Task: estimate the r2SCAN result for the (010) surface of ThSi (Cmcm) (remark: on (010), next to Si and Th).
Answer: dissociation barrier of adsorbed N2 (r2SCAN) 0.15 eV and N2 dissociated-state energy with the fragments next to each other (r2SCAN meta-GGA) -3.71 eV